| Crystal | Symmetry | Functional | Vibrational free energy (50 K) [meV/atom] | Vibrational free energy (100 K) [meV/atom] | Vibrational free energy (200 K) [meV/atom] | Vibrational free energy (298 K) [meV/atom] | Vibrational free energy (600 K) [meV/atom] | Vibrational free energy (1000 K) [meV/atom] |
|---|---|---|---|---|---|---|---|---|
| CuPSe | Pnma, orthorhombic | r²SCAN | 36 | 32 | 15 | -13 | -141 | -368 |
| Ca3YTi4O12 | Pm | r2SCAN+U | 62 | 61 | 54 | 38 | -46 | -213 |
| BaCl2 (barium dichloride) | P-62m, hexagonal | r2SCAN+rVV10 | 22 | 16 | -9 | -45 | -202 | -470 |
| Li4P2S6 (lithium hexathiohypodiphosphate) | P-3m1, trigonal | r²SCAN | 50 | 48 | 37 | 16 | -86 | -279 |